1. Ce6WO12 [R-3, #148], temperature: 300: r²SCAN (remark: without scattering by electrons or spins) lattice thermal conductivity along the most conductive direction at 300 K (BTE, r2SCAN) 4.32 W/m-K, directionally averaged lattice thermal conductivity κl at 300 K for a monoisotopic composition (Peierls–Boltzmann equation, r2SCAN) 3.75 W/m-K, BTE-calculated LTC along the a axis at 300 K using r2SCAN 3.46 W/m-K, lattice thermal conductivity along the b axis at 300 K (BTE, r2SCAN) 3.46 W/m-K, c-axis phonon thermal conductivity κph at T = 300 K (Boltzmann transport equation, r²SCAN meta-GGA) 4.32 W/m-K
2. Ba6ZrO8 [Fm-3m]: r²SCAN lattice thermal conductivity along the most conductive direction at 300 K (BTE, r2SCAN) 1.80 W/m-K
3. ZnBeO2 [I-42d, #122]: r²SCAN lattice thermal conductivity along the most conductive direction at 300 K (BTE, r2SCAN) 28.16 W/m-K
4. Zn2TeSe [R3m, #160]: r²SCAN lattice thermal conductivity along the most conductive direction at 300 K (BTE, r2SCAN) 11.47 W/m-K
5. chalcopyrite zinc tin phosphide [I-42d, #122]: r²SCAN lattice thermal conductivity along the most conductive direction at 300 K (BTE, r2SCAN) 39.14 W/m-K
6. PrLuO3 [Pnma, #62]: r²SCAN lattice thermal conductivity along the most conductive direction at 300 K (BTE, r2SCAN) 2.74 W/m-K
7. wurtzite magnesium telluride: r²SCAN lattice thermal conductivity along the most conductive direction at 300 K (BTE, r2SCAN) 18.39 W/m-K
8. HgIn4P4S [R3m, #160]: r²SCAN lattice thermal conductivity along the most conductive direction at 300 K (BTE, r2SCAN) 5.98 W/m-K
9. ZnBe2Te3 [Imm2, #44], temperature: 300: r²SCAN lattice thermal conductivity along the most conductive direction at 300 K (BTE, r2SCAN) 23.50 W/m-K, directionally averaged lattice thermal conductivity κl at 300 K for a monoisotopic composition (Peierls–Boltzmann equation, r2SCAN) 22.30 W/m-K, four-phonon contribution to the total scattering rate of heat-carrying phonons at 300 K (BTE, r2SCAN) 7.7 %, phonon mean free path at 50% cumulative lattice thermal conductivity at 300 K (BTE, r2SCAN) 144.5 nm, BTE-calculated LTC along the a axis at 300 K using r2SCAN 23.50 W/m-K, lattice thermal conductivity along the b axis at 300 K (BTE, r2SCAN) 17.62 W/m-K
10. Ba4Zr3O10 [I4/mmm]: r²SCAN lattice thermal conductivity along the most conductive direction at 300 K (BTE, r2SCAN) 3.58 W/m-K
11. CuAl3As2Se2 [P-4m2]: r²SCAN lattice thermal conductivity along the most conductive direction at 300 K (BTE, r2SCAN) 12.56 W/m-K
12. Al3AsSe3 [Cm]: r²SCAN lattice thermal conductivity along the most conductive direction at 300 K (BTE, r2SCAN) 17.23 W/m-K
13. NdAlTeO6 [P-31c, #163]: r²SCAN lattice thermal conductivity along the most conductive direction at 300 K (BTE, r2SCAN) 8.28 W/m-K
14. chalcopyrite copper aluminium diselenide [I-42d, #122], temperature: 300: r²SCAN+rVV10 lattice thermal conductivity along the most conductive direction at 300 K (BTE, r2SCAN) 6.45 W/m-K, directionally averaged lattice thermal conductivity κl at 300 K for a monoisotopic composition (Peierls–Boltzmann equation, r2SCAN) 6.30 W/m-K, four-phonon contribution to the total scattering rate of heat-carrying phonons at 300 K (BTE, r2SCAN) 15.5 %, phonon mean free path at 50% cumulative lattice thermal conductivity at 300 K (BTE, r2SCAN) 163.6 nm, BTE-calculated LTC along the a axis at 300 K using r2SCAN 6.14 W/m-K, lattice thermal conductivity along the b axis at 300 K (BTE, r2SCAN) 6.14 W/m-K
15. LiCuAl2Te4 [I-4, #82]: r²SCAN+rVV10 lattice thermal conductivity along the most conductive direction at 300 K (BTE, r2SCAN) 7.30 W/m-K
16. Ag2ZnSiTe4 [I-4]: r²SCAN lattice thermal conductivity along the most conductive direction at 300 K (BTE, r2SCAN) 1.28 W/m-K